{"compound": "amorphous InGaZnO₄ generated with a cooling rate of 3 K/ps", "system": "Zn atom (bonded to 4 O; 3.57 Å from the defect) at an O vacancy (charge 0; the missing O was bonded to 1 Ga and 3 Zn; nearest metals Ga at 1.6 Å, Zn at 1.8 Å, Zn at 1.8 Å, Zn at 3.1 Å and Ga at 3.4 Å)", "method": "LAK on r2SCAN geometries", "remark": "such values missed their lab check; a learned potential made the glass; the sign means little, as η is near 1", "C_Q(⁶⁷Zn) [MHz]": 14.9}